monoclinic WAl<sub>3</sub> [C2/m], neutral H at an interstitial site, 32-site supercell by EV93 → density of states within about 0.4 eV of the Fermi level 0.196 states/eV per atom
tetragonal Hf<sub>4</sub>Ru<sub>5</sub>Zn [P4/mmm], neutral vacancy on the Ru sublattice (14-fold site), 40-site supercell by DFT-PBEsol → density of states within about 0.4 eV of the Fermi level 0.478 states/eV per atom
4H-SiC, Cl substituting for C (site 1 of 2), 1/16 substitution by TM → substitution energy 4.33 eV
orthorhombic Al<sub>5</sub>AsTe<sub>2</sub>Se<sub>2</sub> [Immm] by DFT (LDA) → energy of formation -0.36 eV per atom
Ta6FeRu [C2/m] by DFT (r2SCAN) → lattice constant a 9.012 Å, lattice constant b 6.434 Å, lattice constant c 9.029 Å, density 15.77 g/cm³, mean distance to the nearest neighbour 2.737 Å, β of the conventional cell 90.03 °
Mg2La3Ag [P4/mmm], (101) surface, 11.0 Å film by PET-OMAD-S (machine-learned potential) → surface energy 0.78 J/m²
GdCr2Si2 [I4/mmm], (100) surface, 5.7 Å film by DFT (r2SCAN) (remark: doubtful) → work function 4.09 eV
half-Heusler ThRhSb (110), d<sub>slab</sub> = 4.7 Å by HSEsol → electron affinity 2.91 eV
trigonal InSnSe<sub>3</sub> [P-31m], 2D sheet, thickness of 2 layers by r2SCAN+rVV10 → electron affinity 4.98 eV
Ga2Te4Se [C2/m] by DFT (LDA) → hole mass (harmonic mean over directions) 0.250 m_e
trigonal MgRh<sub>3</sub>In<sub>2</sub> [P-3m1] by r2SCAN+SOC → density of states within about 0.2 eV of the Fermi level 0.237 states/eV per atom
Zr2Ti3O5 [C2/m] by vdW-DF → density of states within about 0.4 eV of the Fermi level 0.450 states/eV per atom
tetragonal RuRh<sub>2</sub>Pt (100) [I-4m2], d<sub>slab</sub> = 5.7 Å by DFT-PBEsol → density of states within about 0.2 eV of the Fermi level 1.431 states/eV per atom
rhombohedral Al<sub>5</sub>PSb<sub>4</sub> (11-20) [R3m], d<sub>slab</sub> = 4.3 Å by hybrid DFT (HSE06) → ionization potential 5.73 eV
monoclinic K<sub>2</sub>S<sub>2</sub>O<sub>5</sub> [P2<sub>1</sub>/m], N substituting for O (site 1 of 3), 1/20 substitution by DFT-PBEsol → substitution energy 4.30 eV
WIr<sub>3</sub>, slab model of the (100) surface, thickness ≈ 9 Å, indexed as {0001} in the underlying hexagonal cell, Ni substituted for the outermost Ir by HISS → work function 4.90 eV
monoclinic NaZr<sub>2</sub>VF<sub>11</sub> [C2/m] by hybrid DFT (HSE06) → calculated widest gap near the Fermi level 5.362 eV, calculated gap between filled and empty levels 3.004 eV, largest spin moment on one atom 2.432 μB
tetragonal Li<sub>3</sub>UO<sub>4</sub> (100) [I4/mmm], d<sub>slab</sub> = 8.9 Å by hybrid DFT (HSE06) → net moment 0.12 μB per atom
Hf<sub>4</sub>S<sub>7</sub>Se, neutral vacancy on the S sublattice (site 4 of 7) in a sheet, pure-element reservoirs, 36-atom supercell by DFT-PBEsol (remark: doubtful) → defect formation energy 3.32 eV
monoclinic ZrO2 [P21/c], Mo substituting for Zr, 1 in 8 by DFT (LDA) (remark: doubtful: it includes the strain energy of another functional's geometry) → substitution energy 6.50 eV
tetragonal NbNi<sub>14</sub>Zn [P4/mmm], neutral vacancy on the Ni sublattice (site 2 of 5), 32-site supercell by DFT-PBEsol → density of states within about 0.4 eV of the Fermi level 1.276 states/eV per atom, spin polarisation near the Fermi level -41.64 %, net spin moment of the cell 10.6 μB, largest spin moment on one atom 0.728 μB
triclinic Be<sub>2</sub>Sn<sub>2</sub>P<sub>3</sub>Sb [P1] by DFT (r2SCAN) → volume 21.7 Å³ per atom
orthorhombic Fe<sub>3</sub>Al<sub>2</sub>B<sub>2</sub> [Cmmm] by HSE12 → net moment 0.62 μB per atom
orthorhombic Li<sub>3</sub>Ag<sub>2</sub>Cu [Amm2] by hybrid DFT (HSE06) → volume 15.7 Å³ per atom
GaNbO4 [P2/c], (010) surface, 11.1 Å film by HISS+SOC → calculated band gap 5.20 eV
orthorhombic TaSi<sub>3</sub>C<sub>4</sub> [Amm2], neutral vacancy on the Ta sublattice, pure-element reservoirs, 32-atom supercell by hybrid DFT (HSE06) (remark: doubtful: it includes the strain energy of another functional's geometry) → defect formation energy 2.44 eV
SnGeS2Se2 [Cm], sheet, 1 layer by rev-vdW-DF2 → hole mass (harmonic mean over directions) 0.628 m_e
tetragonal TaPt<sub>9</sub>Cu<sub>2</sub> [P4/mmm], Mo substituting for Ta, 1/4 substitution by hybrid DFT (HSE06) → substitution energy 2.40 eV
Hg2ZnS3 [C2] by r2SCAN+D3(BJ) → lattice constant a 6.446 Å, lattice constant b 4.364 Å, lattice constant c 9.411 Å, β of the conventional cell 95.50 °
BaCuTeO6 [P312] by DFT-PBEsol → elastic constant C33 113.2 GPa, elastic constant C44 34.10 GPa, Poisson's ratio (Hill average) 0.336, longitudinal speed of sound in a polycrystal 5.025 km/s, transverse speed of sound in a polycrystal 2.499 km/s, elastic Debye temperature 341.7 K
trigonal FeCoNi<sub>2</sub> (10-10) [P-3m1], d<sub>slab</sub> = 8.5 Å by hybrid DFT (HSE06) → calculated band gap 0.00 eV
monoclinic Ba<sub>2</sub>ZnO<sub>3</sub> [C2/c], Sc substituting for Ba (site 2 of 2), 1/8 substitution by r2SCAN+rVV10 → substitution energy 0.58 eV